Calculated properties

| Crystal | Symmetry | Theory | net magnetization [μB/atom] |
|---|---|---|---|
| Na₂Se₃Zr | No. 12 | DFT-HSE06 | 0.00 |
| stibnite-type BiSbSe₃ | - | r²SCAN+D4 | 0.00 |